DFT results

crystal, symmetry, functional, ⟨q_Bader⟩(Cs) [e], ⟨q_Bader⟩(Rb) [e], ⟨q_Bader⟩(Cu) [e], ⟨q_Bader⟩(F) [e]
CsRbCuF₄, Cmcm, r²SCAN+U, 0.91, 0.90, 1.42, -0.81